DFT results

compound; system; method; remark; typical distance from V to the nearest V [Å]; typical distance from V to the nearest Si [Å]; typical distance from Si to the nearest Si [Å]
non-crystalline VSi2; rapid quench from the liquid, moments initialised ferromagnetically; PBEsol; "not fully relaxed; a learned potential made the glass"; 2.73; 2.41; 2.41